First-principles data

We ran optB88-vdW//r2SCAN+rVV10 on the reaction Ru(PhEt)(Et-chd) → Ru(PhEt)* + Et-chd (Ru(PhEt)(Et-chd) = (1-ethyl-1,4-cyclohexadiene)(ethylbenzene)ruthenium) on amorphous HfO2 with no terminating surface groups (1.19 nm² periodic slab model) (remark: r2SCAN+rVV10 missed its lab check on barriers; a lower path may exist; crowded by its periodic images; one patch of a glass that a learned potential made) and found that its activation barrier relative to the adsorbed state is 1.46 eV and its ΔETS (vs. separated reactants) is -0.26 eV.
When the reaction [C7H5O2]* + Ru(tmm)(CO)3 → [C7H5O2]Ru(tmm)(CO)2* + CO (Ru(tmm)(CO)3 = tricarbonyl(trimethylenemethane)ruthenium) at a full inhibitor layer of benzoic acid (bound by PhCOOH + OH* → C7H5O2* + H2O; 3.4 per nm²) on a-SiO2 (4.1 OH/nm²) (1.45 nm² periodic slab model) is calculated with r2SCAN+rVV10 (remark: not checked against measurements; one patch of a glass that a learned potential made; the slab has a lower form), the ΔETS (vs. separated reactants) is 1.39 eV, the activation barrier relative to the adsorbed state is 1.99 eV, the reaction energy from the separated reactants to the adsorbed products is 1.00 eV and the E(separated products) − E(separated reactants) is 1.15 eV.
We ran transition-state theory on r2SCAN+rVV10 on the reaction HfCl4 → HfCl3* + Cl* at a full inhibitor layer of ethanol (bound by EtOH → C2H5O* + ½ H2; 6.7 per nm²), less one molecule per cell, on TiN (100), bare (at a gas pressure of 10 Pa, in a 1.78 nm² simulation cell) (remark: not checked against measurements; from a constrained structure, not a true saddle; the rate leaves out the wait in a deeper state, so may be far too fast; the top may be a constrained point on the way into the layer; with estimated vibrations) and found that its Arrhenius activation energy at 250 °C, relative to the adsorbed state is 0.20 eV, its log10 of the backward rate constant (s⁻¹) at 250 °C is -12.3 and its log10 of the reactive sticking coefficient at 250 °C is -2.2.